DFT results

4H-SiC, interstitial Ti, 4H polytype, charge 0, spin 1, about Cs symmetry, nucleus: Si with 4 C at 1.87 to 1.98 Å and 1 Ti at 2.40 Å, 2.4 Å from the atom with the most spin by HSE06 (remark: the ground state is unsure; the isotropic part lacks core polarization) → isotropic hyperfine constant a(²⁹Si) 15.6 MHz, A_dip(²⁹Si) (A∥ = A_iso + 2A_dip) -1.00 MHz
Si-I, complex formed by substitutional Au and substitutional N, charge +1, spin 1/2, about C1 symmetry, nucleus: Si with 4 Si at 2.35 to 2.36 Å, 7.84 Å from the atom with the most spin by HSE06 (remark: the isotropic part lacks core polarization) → isotropic hyperfine constant a(²⁹Si) -14.9 MHz, A_dip(²⁹Si) (A∥ = A_iso + 2A_dip) -4.29 MHz
β-Si3N4 [P6_3/m], Y replacing Si, charge 0, spin 1/2, about Cs symmetry, nucleus: Si with 4 N at 1.73 to 1.75 Å, 3.32 Å from the atom with the most spin, mean of 4 alike by r2SCAN on HSE06 geometries (remark: the isotropic part lacks core polarization) → isotropic hyperfine constant a(²⁹Si) 4.90 MHz, A_dip(²⁹Si) (A∥ = A_iso + 2A_dip) -0.49 MHz
quartz (SiO2) [P3_221], C replacing Si, charge +1, spin 1/2, about C1 symmetry, nucleus: Si with 4 O at 1.61 to 1.62 Å, 4.18 Å from the atom with the most spin by PBEsol on HSE06 geometries (remark: the isotropic part lacks core polarization) → isotropic hyperfine constant a(²⁹Si) 1.59 MHz, A_dip(²⁹Si) (A∥ = A_iso + 2A_dip) -0.17 MHz